According to BEEF-vdW, MoNi₆Al (P4/mmm, No. 123) has a density of states within about 0.4 eV of the Fermi level of 0.819 states/eV per atom.